Cs3BrI2 [C2/m] | PBE+D3(BJ) | volume: 46 Å³ per atom